Computed values

crystal; space group; method; cell volume per atom [A^3/atom]
elpasolite Cs₂I₆NaY; -; r2SCAN; 46.0
GeSi₂Sn; Cc; MS-PBEl; 24.1